Computed values

HSE run on Ba5Pt2In (Fmmm), Zn substituting for In, 1 in 4 finished: density of states within about 0.4 eV of the Fermi level = 0.631 states/eV per atom
GGA-PBEsol run on Mo4NiCuAl10 (Pmmm, no. 47), Sn(Al) defect (next to 6 Al, 2 Cu and 4 Mo), 1 in 20 finished: density of states within about 0.4 eV of the Fermi level = 0.426 states/eV per atom
GGA-PBEsol run on Cu6SnO8 (Fm-3m), neutral Cu interstitial, 30-atom cell finished: density of states within about 0.4 eV of the Fermi level = 0.483 states/eV per atom
HSE run on Ta6C5 (C2/m, no. 12) finished: density of states within about 0.4 eV of the Fermi level = 0.264 states/eV per atom
r²SCAN run on NbRu2NiAl2 (Amm2, no. 38), Ga(Al) defect (next to 4 Al, 2 Nb, 4 Ni and 4 Ru), 12.5% Ga finished: density of states within about 0.4 eV of the Fermi level = 0.531 states/eV per atom
HSE run on Sr3Ag8In3 (C2/m, no. 12) finished: density of states within about 0.4 eV of the Fermi level = 0.396 states/eV per atom
r2SCAN+rVV10 run on IrNi3 (P4/mmm) finished: density of states within about 0.4 eV of the Fermi level = 1.204 states/eV per atom, spin polarisation near the Fermi level = -40.28 %, largest spin moment on one atom = 0.813 μB
GGA-PBEsol run on Nb3W3Mo2 (R-3m, no. 166), V(Mo)^× defect, 32-atom cell (remark: doubtful: the average over energy may be far from the value at the Fermi level itself, and can even change the other way) finished: density of states within about 0.4 eV of the Fermi level = 0.644 states/eV per atom
MS0 run on SrLa3Al8 (Cm, no. 8), V(La)^× defect (next to 12 Al, 1 La and 3 Sr), 36-atom cell finished: density of states within about 0.4 eV of the Fermi level = 0.522 states/eV per atom
HSE run on CaAg4P2 (Cmmm) finished: density of states within about 0.4 eV of the Fermi level = 0.195 states/eV per atom
OFR2 run on Lu4B3C4 (P2/m, no. 10), V(C)^× defect (site 1 of 2), 44-atom cell finished: density of states within about 0.4 eV of the Fermi level = 0.208 states/eV per atom
OFR2 run on Hf4C2AsTe (P-6m2), Ti substituting for Hf (site 1 of 2), 1 in 16 finished: density of states within about 0.4 eV of the Fermi level = 0.332 states/eV per atom
GGA-PBEsol run on Ti3In (Pm-3m), Au substituting for In, 1 in 8 finished: density of states within about 0.4 eV of the Fermi level = 1.286 states/eV per atom
r²SCAN run on Ru5PdGa6 (Immm, no. 71) finished: density of states within about 0.4 eV of the Fermi level = 0.604 states/eV per atom
HSE run on MgScZr2C (P4/mmm), In substituting for Mg, 1 in 8 finished: density of states within about 0.4 eV of the Fermi level = 0.388 states/eV per atom
GGA-PBEsol run on Zr3Ti3Au2 (Pmm2, no. 25), V(Au)^× defect (site 1 of 2), 32-atom cell finished: density of states within about 0.4 eV of the Fermi level = 1.160 states/eV per atom
HSE run on MgScIrPt (P4mm, no. 99), Zn(Mg) defect, 1 in 8 finished: density of states within about 0.4 eV of the Fermi level = 0.184 states/eV per atom
r²SCAN run on BaCu2Si (R-3m, no. 166), V(Cu)^× defect, 32-atom cell finished: density of states within about 0.4 eV of the Fermi level = 0.407 states/eV per atom
r2SCAN+SOC run on Sc5SiTe5 (C2/m) finished: density of states within about 0.4 eV of the Fermi level = 0.303 states/eV per atom
r2SCAN+SOC run on Pd7InBi2Te2 (I4/mmm, no. 139), V(Pd)^× defect (10-fold site), 24-atom cell finished: density of states within about 0.4 eV of the Fermi level = 0.430 states/eV per atom
r²SCAN run on Ba6PdAg5 (C2/m, no. 12), V(Ag)^× defect (next to 4 Ag, 8 Ba and 2 Pd), 36-atom cell finished: density of states within about 0.4 eV of the Fermi level = 0.762 states/eV per atom
r2SCAN-L run on Cr6GaGe (Pm-3, no. 200) finished: density of states within about 0.4 eV of the Fermi level = 0.743 states/eV per atom
GGA-PBEsol run on V2AlGa2 (P1, no. 1) finished: density of states within about 0.4 eV of the Fermi level = 0.510 states/eV per atom, energy of mixing from V2Al3 and V2Ga3 in the C2/m structure = -4.995 meV/atom
HSEsol run on Nb14MoIn (P4/mmm, no. 123), V(Nb)^× defect (site 5 of 5), 32-atom cell finished: density of states within about 0.4 eV of the Fermi level = 0.852 states/eV per atom
r²SCAN run on ZrMoSi4C6 (Pmm2, no. 25), Sc(Zr) defect, 1 in 4 finished: density of states within about 0.4 eV of the Fermi level = 0.194 states/eV per atom
GGA-PBEsol run on Heusler TiCu2Al, Ga(Ti) defect, 25% Ga finished: density of states within about 0.4 eV of the Fermi level = 0.430 states/eV per atom
r²SCAN run on Fe3Ge (Pm-3m), Mg substituting for Fe, 1 in 24 finished: density of states within about 0.4 eV of the Fermi level = 0.535 states/eV per atom, spin polarisation near the Fermi level = -5.99 %, net spin moment of the cell = 56.16 μB, largest spin moment on one atom = 2.566 μB
LDA run on PtAgBi2O6 (R3) finished: density of states within about 0.4 eV of the Fermi level = 0.314 states/eV per atom
GGA-PBEsol run on Y6Co3Pd2AuC3 (C2/m, no. 12) finished: density of states within about 0.4 eV of the Fermi level = 0.487 states/eV per atom, energy of mixing from Y2CoPdC and Y2CoAuC in the P4/mmm structure = -1.405 meV/atom
AM05 run on BaMgZn2Al2 (P-3m1, no. 164) finished: density of states within about 0.4 eV of the Fermi level = 0.472 states/eV per atom
r2SCAN+rVV10 run on Ru3CoAgAl5 (Cm, no. 8), V(Ru)^× defect (next to 1 Ag, 7 Al, 2 Co and 4 Ru), 30-atom cell finished: density of states within about 0.4 eV of the Fermi level = 0.406 states/eV per atom, spin polarisation near the Fermi level = -20.27 %, net spin moment of the cell = 7.599 μB, largest spin moment on one atom = 2.227 μB
N12 run on Pt3Ir2Al (Cmmm, no. 65) finished: density of states within about 0.4 eV of the Fermi level = 1.040 states/eV per atom